Calculated properties

bare Cu(111), Co atom (in C4CoO4; bonded to 4 C, and to 3 Cu of the surface; one of 2 alike) of reacted Co2(CO)8 (split into 2 × C4CoO4 (on Cu)), coverage 1.14 per nm²
functional: r2SCAN+rVV10
remark: other products may be lower
shortest Co–C bond: 1.74 Å
longest Co–C bond length: 1.82 Å
minimum Co–Cu bond distance to the substrate: 2.55 Å
d_max(Co–Cu_surf): 2.57 Å
vertical distance above the highest heavy atom of the adsorbate-free surface: 2.2 Å

pristine Al(111), Co atom (in C12H10Co2O6; bonded to 5 C and Co, and to Al of the surface; one of 2 alike) of reacted dicobalt hexacarbonyl tert-butylacetylene (rearranged), coverage 0.91 × 10¹⁴ cm⁻²
functional: r2SCAN+rVV10
remark: other products may be lower
shortest Co–C bond: 1.74 Å
longest Co–C bond length: 1.99 Å
d_Co-Co: 2.40 Å
distance from adsorbate Co to the bonded surface Al atom: 2.46 Å
vertical distance above the highest heavy atom of the adsorbate-free surface: 3.7 Å